DFT results

[r²SCAN+U+rVV10] Rb₂Mo₃O₁₀ [Pnma]: formation enthalpy = -2.06 eV per atom
[DFT-r2SCAN] La₂Pd₄Ga₃ [Cmce]: formation enthalpy = -0.85 eV per atom
[DFT-HSE06] B25C6N25 [P1]: formation enthalpy = -1.15 eV per atom
[DFT-r2SCAN] Mg₂Pt₃B [P4₃32]: formation enthalpy = -0.66 eV per atom
[DFT-r2SCAN] TiWN₂ [P6̄m2]: formation enthalpy = -1.16 eV per atom
[DFT-HSE06] Mg3SiO4F2 [P-1]: formation enthalpy = -3.09 eV per atom
[DFT-r2SCAN] Re35Cu [P-6m2], no spin: formation enthalpy = 0.02 eV per atom
[DFT-r2SCAN] TiTaAl₂ [P4/mmm]: formation enthalpy = -0.37 eV per atom